Simulation summary

Within DFT-PBEsol, Zn3CSe (Pmmm) (remark: doubtful: it includes the strain energy of another functional's geometry) is found to have a formation energy from the elements of 0.27 eV atom⁻¹.

Within PET-MAD-S 1.6 (machine-learned potential), ordered Ga0.625Al0.375As (P3m1) (ordering with P3m1 symmetry, 38% of pairs unlike) is found to have a formation energy from the elements of -0.50 eV atom⁻¹.